{"compound": "monoclinic (P21/c) ZrO2 with Se on 1.56% of the anion sites", "system": "stress-free, Zr32O63Se cell", "method": "r2SCAN+rVV10", "average Born effective charge of Zr [e]": 5.32, "average Born effective charge of O [e]": -2.67, "average Born effective charge of Se [e]": -1.80}
{"compound": "two-atom system of uncharged Si and Te in free space", "system": "lowest electronic state found, relative to the separated-atom limit", "method": "scalar-relativistic ωB97M-V", "remark": "not checked against measurements", "potential energy of interaction with the atoms 2 Å apart [eV]": -3.588}
{"compound": "*AlFI3 → *AlFI2 + *I on the Al/Ir-terminated IrAl(110) facet", "method": "r2SCAN+rVV10//rev-vdW-DF2", "remark": "the same calculation in rev-vdW-DF2 missed its lab check; a bond is so stretched that an adsorbate may be little more than its pieces; the saddle has no imaginary mode on a rigid slab; the barrier may be too low, as DFT didn't follow the whole path", "forward activation barrier from the adsorbed reactant [eV]": 0.06}
{"compound": "Cu2O(111) clean surface", "system": "reaction SiMe3(NMe2) → SiMe3* + NMe2* (dissociative adsorption), A = 1.24 nm² per surface cell", "method": "rev-vdW-DF2//r2SCAN+rVV10", "remark": "r2SCAN+rVV10 missed its lab check on barriers; the reference surface relaxed to a lower form", "surface reaction barrier from the adsorbed reactant, E_act [eV]": 1.10, "E_TS − E(separated reactants) [eV]": -0.31, "reverse barrier height E_b,rev [eV]": 0.63}
{"compound": "tetragonal (P42/nmc) Hf0.5Zr0.5O2 with Ba on 3.12% of the cation sites and compensating vacancies on 1.56% of the O sites", "system": "clamped to the polar phase's (111) plane at -3% biaxial strain, in its own lowest orientation, one quasi-random Zr16Hf15BaO63 cell", "method": "r2SCAN+rVV10", "remark": "the tetragonal cell is distorted, and is tetragonal only on average", "average Bader charge per Ba atom [e]": 1.54, "average Bader charge per Hf atom [e]": 2.72, "average Bader charge per Zr atom [e]": 2.68, "average Bader charge per O atom [e]": -1.35}
{"compound": "amorphous In-Ga-Zn oxide (In:Ga:Zn = 10:1:1)", "system": "In atom (bonded to 6 O at 2.08 to 2.30 Å), defect-free, quenched sample 4", "method": "DFT-r2SCAN", "remark": "such values missed their lab check, which had only other elements; a learned potential made the glass; the sign means little, as η is near 1", "C_Q (e²qQ/h) of ¹¹⁵In [MHz]": 134, "asymmetry parameter of the nuclear quadrupole interaction": 1}
{"compound": "vacancy of B in free-standing monolayer h-BN", "method": "r2SCAN+rVV10 + spin-orbit coupling", "remark": "such values missed their lab check", "acceptor ionization energy (0/−1) [eV]": 1.72, "absolute (0/-1) transition level (vacuum level = 0) [eV]": -4.32, "transition level ε(−1/−2) measured from the VBM [eV]": 5.56, "absolute (-1/-2) transition level (vacuum level = 0) [eV]": -0.48}
{"compound": "N occupying the oxygen site in amorphous 3:1:2 In-Ga-Zn oxide", "system": "on a fourfold-coordinated O site with In neighbors at 2.10, 2.18, 2.21 and 2.27 Å in the defect-free host", "method": "HISS", "remark": "a learned potential made the glass; not checked against measurements, and a related check on crystals missed; a single hole may be bound too weakly; one site in one model", "transition level ε(0/−1) measured down from the CBM [eV]": 1.23, "acceptor ionization energy (0/−1) [eV]": 1.95}
{"compound": "shorted MFM stack of IrAl(110)/o-Hf0.5Zr0.5O2(001) (Pca21)/IrAl(110)", "system": "8 cation planes thick, ordered alloy, CsCl-type IrAl strained to fit the film, abrupt single-domain model, polarization counted from cubic fluorite, polarized from bottom to top, with one O vacancy in the outermost layer at the bottom interface, one per 79 Å², neutral cell", "method": "PBEsol on r2SCAN+rVV10 geometries", "remark": "not checked against measurements", "vacancy formation energy E_f (O2 reference at 0 K, no correction) [eV]": 3.12}
{"compound": "gaseous IrCl4", "method": "r2SCAN-D4//PBE0-D3(BJ)", "remark": "a ground state's spin is unsure", "energy of the doublet relative to the quartet [kJ/mol]": 38.6}
{"compound": "Ti(OiPr)4 adsorbed on bare cubic TaN(100), distorted", "system": "coverage 0.65 per nm², intact", "method": "r2SCAN+rVV10", "remark": "this method missed its lab check; the thin slab distorts; the surface is metastable, as it has a lower form", "electronic adsorption energy ΔE_ads, exothermic negative [eV]": -5.35}
{"compound": "free-standing (110) slab of monoclinic (P21/c) Hf0.5Zr0.5O2 with 10 cation layers", "system": "alternating Hf and Zr planes, bare surfaces", "method": "r2SCAN on r2SCAN+rVV10 geometries", "remark": "not checked against measurements", "surface formation energy (mean of both faces) [J m-2]": 1.6, "energy with respect to the bulk monoclinic (P21/c) phase [meV per cation]": 376.8, "polymorph energy of the bulk from which the slab was cut, measured from the monoclinic (P21/c) bulk [meV per cation]": 0.3, "unsigned vacuum potential jump ΔV_vac between opposite faces [eV]": 0.08}
{"compound": "the gas-phase dissociative electron attachment e⁻ + BCl(NH2)2 → B(NH2)2 + Cl⁻", "method": "PBE0-D3(BJ)//ωB97X-D3(BJ)", "remark": "not checked against measurements", "reaction threshold energy from thermochemistry at 0 K [eV]": 1.70}
{"compound": "Mo(CO)(ads) on O-precovered Mo(110) with an O areal density of 8.0 × 10^14 cm⁻²", "system": "in-plane cell area 1.12 nm²", "method": "optB88-vdW//rev-vdW-DF2", "remark": "the same calculation in rev-vdW-DF2 missed its lab check on clean surfaces; the layer rearranges into a higher form than its reference, and a lower one may exist", "formation energy taking Mo(s), CH4(g), H2O(g) and H2(g) as the reference states [eV]": 2.44, "change in adsorption energy relative to the clean surface (positive = weaker binding) [eV]": 0.85}
{"compound": "reactant complex of the gas-phase ligand exchange WH2Cp2 + Al(CH3)3 → WH(CH3)Cp2 + AlH(CH3)2", "system": "multiplicity = 1", "method": "ωB97M-V//ωB97X-D3(BJ)", "remark": "not checked against measurements", "ΔH(298 K) relative to separated reactants [kJ/mol]": -73.7}
{"compound": "formation of [SbF3(H2O)2] and H2O from [SbF2(OH)(H2O)2] and HF in aqueous solution", "method": "ωB97M-V/SMD//B3LYP-D4 with 12 explicit outer waters plus a DLPNO-CCSD(T) correction found without them", "remark": "not checked against measurements, and ωB97M-V/SMD's mean absolute error on binding constants is 1.8 log units; a structure keeps a stray imaginary mode", "logarithm of the equilibrium constant (log_10 K) at 25 °C": 2.9}